| formula | case | theory | remark | core-level W 4f7/2 binding energy (from the Fermi level, calibrated to one measured line) [eV] | core-level W 4f7/2 binding-energy shift (relative to the substrate's own line) [eV] |
|---|---|---|---|---|---|
| clean W(110) | surface W atom (bonded to H and 10 W, and to Si of the adsorbate; level with the adsorbate-free surface's top heavy atom) beside reacted SiH2Cl2 (split into SiH2 (on W) and 2 × Cl (on W)), coverage 0.88 × 10¹⁴ cm⁻² | RPBE ΔSCF on r2SCAN+rVV10 geometries | its lab check passed, but had no case like this; other products may be lower | 31.11 | -0.28 |